Simulation summary

With r²SCAN+rVV10 shifted to the HSE06 gap, we obtain for RbUOSe2 (space group P21/m) a theoretical absorption edge offset above E$_g$ of 0.11 eV, a direct absorption onset at α = 10 μm⁻¹ of 3.66 eV, an α$_{dir}$(589 nm) of 0.00 per μm and a η$_{max}$ of an ideal 0.5 μm thick solar cell (direct transitions only) of 3.6 %.
With r²SCAN+rVV10, we obtain for C$_{19}$H$_{16}$FeOS (space group P1, triclinic) an electron effective mass m$_n$* (density of states) of 6.4 m_0, an effective conduction band density of states (300 K) of 4e+20 cm⁻³, a gap to the next-higher conduction band of 0.05 eV, a valence band DOS mass of 21 m_0, a VB effective density of states at 300 K of 2.4e+21 cm⁻³ and a valence-band separation E$_{v1}$ − E$_{v2}$ of 0.01 eV.
Calculations on InAu$_4$Ag$_4$ (space group I4/mmm, tetragonal) with r²SCAN yield a principal component of the electric field gradient at the silver site of -2.38 ×10²¹ V/m², a η$_Q$(Ag) of 0.77, a principal component of the electric field gradient at the indium site of 3.45 ×10²¹ V/m², a η$_Q$(In) of 0.00, a magnitude of e²qQ/h at the In site of 64.5 MHz and a highest nuclear quadrupole resonance frequency of indium of 10.7 MHz.
With r²SCAN+rVV10, we obtain for CuC$_2$NH$_2$Br (space group P$\bar{1}$, triclinic) a magnitude of e²qQ/h at the N site of 3.62 MHz, a highest nuclear quadrupole resonance frequency of nitrogen of 3.06 MHz, a principal component of the electric field gradient at the bromine site of -17.1 ×10²¹ V/m², a η$_Q$(Br) of 0.92, a magnitude of e²qQ/h at the Br site of 128 MHz and a highest nuclear quadrupole resonance frequency of bromine of 72.4 MHz.
Calculations on C6H6NO5P (space group Fdd2) with r²SCAN + spin-orbit coupling yield a spin splitting of the valence band of 0.00 meV and a spin-splitting energy ΔE (CB) of 0.00 meV.
With HSE06, we obtain for BiAu$_2$Sr$_2$P (space group P$\bar{6}$m2, hexagonal) a theoretical bandgap energy of 0.00 eV.
With r²SCAN, we obtain for AlCuPt$_2$ (space group I4/mmm, tetragonal) an electronic density of states N(E$_F$) with SO coupling of 0.23 per eV per atom and a SOC-corrected cohesive energy of 5.17 eV/atom.
With r²SCAN shifted to the HSE06 gap, we obtain for LiBrF4 (space group C2/c) a refractive index along the b axis at 589 nm of 1.57, a principal index of refraction at λ = 589 nm with vibration direction 37° from c of 1.65 and a 589 nm refractive index along an indicatrix axis inclined at 11° to a of 1.82.